[DFT (PBE)] ZrMoN2 (P-3m1): minimum optical phonon frequency ω_min at the Γ point (imaginary modes negative) = 168.9 cm-1
[PBE+D3(BJ)] NbW2MoS8 (P3m1), -3% biaxial strain in the (0001) plane, other dimensions held: electronic density of states near the Fermi level (within about 0.4 eV) = 0.194 states/eV per atom, E_strain = 30.88 meV per atom, average in-plane stress (tensile positive) = -9.680 GPa
[PET-OMat-S (machine-learned potential)] La3YSc4O12 (#229): mean atomic volume = 13.4 Å^3/atom
[r2SCAN meta-GGA] rock-salt PbSe (Fm-3m), -0.8% biaxial strain in the (001) plane: CBM effective mass = 0.15 m_e [expt.: unstrained PbSe (Fm-3m): electron mass = 0.07 m_e (300 K)]
[DFT (PBE)] Pd (#225): a-axis length = 3.940 Å, calculated density = 11.55 g/cc, mean nearest-neighbour distance = 2.786 Å [expt.: a = 3.891 Å (fcc, powder, 298 K, X-ray diffraction), density = 12.02 g/cm³ (at STP)]
[DFT-LDA] CoNiSi2 (#31), +2% biaxial strain in the (001) plane: mean atomic volume = 11.6 Å^3/atom
[DFT (PBE)] MnAuSb (#129): calculated band gap = 0.00 eV
[vdW-DF-cx] VSSe (P-6m2), spins alternating (0001) planes: magnetization M = 0.02 μB/atom
[BLYP] BiGe2SbS5, two-dimensional structure (remark: doubtful: it includes the strain energy of another functional's geometry): formation energy from the elements = -0.18 eV atom⁻¹
[DFT (PBE)] CoVN2 (#166): mean atomic volume = 8.5 Å^3/atom
[EAM (force field)] Ta5Co11 (#99): minimum optical phonon frequency ω_min at the Γ point (imaginary modes negative) = 63.26 cm-1
[EAM (force field)] Fe2CoPd (#160): stiffness matrix element C44 = 44.34 GPa, ν_VRH = 0.352, polycrystalline longitudinal elastic wave velocity v_l = 4.800 km s⁻¹, isotropic aggregate V_S = 2.294 km s⁻¹, Debye temperature from elastic wave velocities = 330.8 K
[DFT (PBE)] Au2Se2Te, two-dimensional structure: mean nearest-neighbour distance = 2.689 Å, height difference Δz between the highest and lowest atoms = 6.088 Å, a-axis length = 3.922 Å, avg. NN distance at the Au site (6 neighbors) = 2.732 Å
[r2SCAN meta-GGA] AuAlSSe (#9): mean atomic volume = 23.1 Å^3/atom
[PET-OMat-S (machine-learned potential)] CdGeN2 (#156): bulk modulus K = 113 GPa
[DFT (PBEsol)] Mg2OsH6 (#225), +3% biaxial strain in the (111) plane, other dimensions held (remark: without LO-TO splitting): highest Γ-point phonon frequency = 2062 cm-1
[DFT (PBEsol)] Ba3Ge2 (#96): stiffness matrix element C33 = 61.17 GPa, stiffness matrix element C44 = 21.58 GPa, ν_VRH = 0.278, polycrystalline longitudinal elastic wave velocity v_l = 3.126 km s⁻¹, isotropic aggregate V_S = 1.732 km s⁻¹, Debye temperature from elastic wave velocities = 178.7 K
[TPSS] WMo2Si6 (C222), -0.8% uniaxial strain along [010]: mean atomic volume = 13.2 Å^3/atom
[DFT (PBE)] Ta2W2MoN5 (#5): electronic density of states near the Fermi level (within about 0.2 eV) = 0.412 states/eV per atom
[MACE-MPA-0 (machine-learned potential)] WSiC2 (#160): mean atomic volume = 11.5 Å^3/atom
[PET-MAD-S 1.6 (machine-learned potential)] TaSiCSn (#25): minimum optical phonon frequency ω_min at the Γ point (imaginary modes negative) = 73.49 cm-1
[revPBE] spinel ZnNi2O4, spins ferromagnetic (remark: doubtful: it includes the strain energy of another functional's geometry): formation energy from the elements = -0.91 eV atom⁻¹
[optB88-vdW] WReS2Se2 (#187), +1.5% biaxial strain in the (0001) plane: electronic density of states near the Fermi level (within about 0.2 eV) = 0.579 states/eV per atom, average in-plane stress (tensile positive) = 2.155 GPa
[PBE+U] SrCo3Mn4O12 (#204): magnetization M = 1.05 μB/atom
[DFT (PBE)] ordered K0.5Na0.5SbO3 (#146): calculated band gap = 2.57 eV
[r2SCAN meta-GGA] PbGeSTe (#160): minimum optical phonon frequency ω_min at the Γ point (imaginary modes negative) = 48.32 cm-1
[DFT (PBEsol)] Ba2CaWO6 (#87), -1.2% biaxial strain in the (110) plane: static dielectric constant = 25.8
[rVV10] ordered Ba0.5Sr0.5Al4 (#12): calculated band gap = 0.00 eV
[r2SCAN meta-GGA] AgCu3O2 (#166): calculated band gap = 0.91 eV
[SevenNet-0 (machine-learned potential)] cubic Rb3Bi (Fm-3m): mean atomic volume = 47.1 Å^3/atom
[PBE+D4] rock-salt LiCl (Fm-3m), +4.5% biaxial strain in the (110) plane: E_strain = 15.19 meV per atom, average in-plane stress (tensile positive) = 3.021 GPa
[rVV10] CaSi2 (Fm-3m): electronic density of states near the Fermi level (within about 0.2 eV) = 0.410 states/eV per atom, Fermi-surface average of v_F = 5.433 10⁵ m/s, ΔE relative to R-3m = 821.2 meV per atom